Computed values

At the r2SCAN+rVV10 level, barium palladium protactinium sulfide (Ba₂PdPaS₅) (Cmc2₁) shows a Pd–S nearest-neighbor distance of 2.38 Å, a Pa–S nearest-neighbor distance of 2.61 Å and a Ba–S nearest-neighbor distance of 3.03 Å. At the r2SCAN+rVV10 level, lithium lead lanthanum selenide (LiPbLaSe₃) (P2₁/m) shows a Li–Se nearest-neighbor distance of 2.53 Å, a Pb–Se nearest-neighbor distance of 2.95 Å and a La–Se nearest-neighbor distance of 3.05 Å. At the r2SCAN+rVV10 level, potassium rhenium sulfide (K₂ReS₄) (P2₁/m) shows a Re–S nearest-neighbor distance of 2.16 Å and a K–S nearest-neighbor distance of 3.13 Å. According to r2SCAN+rVV10, CdTcCl6 (P-31m) has a Tc–Cl nearest-neighbor distance of 2.37 Å and a Cd–Cl nearest-neighbor distance of 2.63 Å. At the DFT-r2SCAN level, Li₂PuSbSe₄ (P2/m) shows a Li–Se nearest-neighbor distance of 2.84 Å, a Sb–Se nearest-neighbor distance of 2.88 Å and a Pu–Se nearest-neighbor distance of 2.92 Å. At the r2SCAN+rVV10 level, Y₂PCl₂ (P3̄m1) shows an Y–P nearest-neighbor distance of 2.74 Å and an Y–Cl nearest-neighbor distance of 2.79 Å. According to r2SCAN+rVV10, titanium vanadium sulfide (TiV₂S₆) (C2/m) has a V–S nearest-neighbor distance of 2.32 Å and a Ti–S nearest-neighbor distance of 2.39 Å. At the r2SCAN+rVV10 level, La₃SiSb (Cmmm) shows a La–Si nearest-neighbor distance of 3.08 Å and a La–Sb nearest-neighbor distance of 3.22 Å. According to DFT-r2SCAN, hexagonal Laves phase TbOs₂ has a first-neighbor distance r(Os–Os) of 2.57 Å and a Tb–Os nearest-neighbor distance of 3.10 Å. At the DFT-r2SCAN level, NbFePt₃ intermetallic (C2/c) shows a Fe–Pt nearest-neighbor distance of 2.69 Å, a Nb–Pt nearest-neighbor distance of 2.72 Å and a first-neighbor distance r(Pt–Pt) of 2.75 Å. According to DFT-r2SCAN, Y₅ScAg₆ intermetallic (Cmmm) has a Sc–Ag nearest-neighbor distance of 3.01 Å and an Y–Ag nearest-neighbor distance of 3.05 Å. According to DFT-r2SCAN, HfZrRh intermetallic (Cmcm) has a Hf–Rh nearest-neighbor distance of 2.82 Å and a Zr–Rh nearest-neighbor distance of 2.84 Å. At the r2SCAN+rVV10 level, SbCl₂F₅ (P1̄) shows a Sb–F nearest-neighbor distance of 1.85 Å and a first-neighbor distance r(Cl–Cl) of 1.99 Å. According to DFT-r2SCAN, Ti₅Co₄Cu intermetallic (P4/mmm) has a Ti–Co nearest-neighbor distance of 2.59 Å and a Ti–Cu nearest-neighbor distance of 2.64 Å. At the r2SCAN+U+rVV10 level, TlVF2 (R-3m) shows a V–F nearest-neighbor distance of 2.10 Å and a Tl–F nearest-neighbor distance of 3.11 Å. At the r2SCAN+rVV10 level, gold monosulfide (C2/m) shows an Au–S nearest-neighbor distance of 2.33 Å. At the r2SCAN+U level, rubidium iron oxide (Rb₈Fe₂O₇) (P2₁/c) shows a Fe–O nearest-neighbor distance of 1.89 Å and a Rb–O nearest-neighbor distance of 2.71 Å. According to r2SCAN+rVV10, trichlorosulfonium hexachloroantimonate (C2/m) has a S–Cl nearest-neighbor distance of 2.00 Å and a Sb–Cl nearest-neighbor distance of 2.35 Å. According to DFT-r2SCAN, lithium copper sulfide (Li₂Cu₄S₃) (C2/m) has a Cu–S nearest-neighbor distance of 2.24 Å and a Li–S nearest-neighbor distance of 2.44 Å. At the DFT-r2SCAN level, SrCa2LaCo (P4/mmm) shows a La–Co nearest-neighbor distance of 2.61 Å, a Ca–Co nearest-neighbor distance of 2.96 Å and a Sr–Ca nearest-neighbor distance of 3.95 Å. According to DFT-r2SCAN, Rh3InC (Pm-3m) has a Rh–C nearest-neighbor distance of 2.04 Å and a Rh–In nearest-neighbor distance of 2.89 Å. According to DFT-r2SCAN, ordered Ta₃Ga₀.₅Al₀.₅ (R3̄) has a first-neighbor distance r(Ta–Ta) of 2.58 Å, a Ta–Al nearest-neighbor distance of 2.85 Å and a Ta–Ga nearest-neighbor distance of 2.86 Å. According to DFT-r2SCAN, lanthanum chromium carbide (La₂Cr₂C₃) (C2/m) has a Cr–C nearest-neighbor distance of 1.87 Å and a La–C nearest-neighbor distance of 2.61 Å. According to DFT-r2SCAN, La₈MgAl₂ intermetallic (Immm) has a first-neighbor distance r(La–La) of 2.95 Å, a La–Al nearest-neighbor distance of 3.30 Å and a La–Mg nearest-neighbor distance of 3.47 Å. According to DFT-r2SCAN, MgTi₂In₂ intermetallic (P4/mbm) has a Ti–In nearest-neighbor distance of 2.79 Å and a Mg–In nearest-neighbor distance of 3.00 Å. At the DFT-r2SCAN level, PtAg14Au (Amm2) shows a first-neighbor distance r(Ag–Ag) of 2.87 Å, an Ag–Au nearest-neighbor distance of 2.88 Å and a Pt–Ag nearest-neighbor distance of 2.88 Å. According to DFT-r2SCAN, La₄As₂O₄S₅ (P1) has an As–S nearest-neighbor distance of 2.22 Å and a La–O nearest-neighbor distance of 2.36 Å. According to DFT-r2SCAN, tungsten iron nitride (W₃Fe₃N) (Fd3̄m) has a W–N nearest-neighbor distance of 2.12 Å and a first-neighbor distance r(Fe–Fe) of 2.40 Å. According to DFT-r2SCAN, Zr₄FeRh intermetallic (I422) has a Fe–Rh nearest-neighbor distance of 2.67 Å and a Zr–Fe nearest-neighbor distance of 2.82 Å. At the DFT-r2SCAN level, Li₄FePo₃O₁₂ (P2) shows a Li–O nearest-neighbor distance of 1.90 Å, a Fe–O nearest-neighbor distance of 1.98 Å and a Po–O nearest-neighbor distance of 2.01 Å. According to DFT-r2SCAN, YTi₂Nb intermetallic (P4/mmm) has a first-neighbor distance r(Ti–Ti) of 2.80 Å, a Ti–Nb nearest-neighbor distance of 2.81 Å and an Y–Ti nearest-neighbor distance of 3.25 Å. At the DFT-r2SCAN level, Pd3Au12Zn (P4/mmm) shows a first-neighbor distance r(Au–Au) of 2.84 Å, an Au–Zn nearest-neighbor distance of 2.84 Å and a Pd–Au nearest-neighbor distance of 2.87 Å.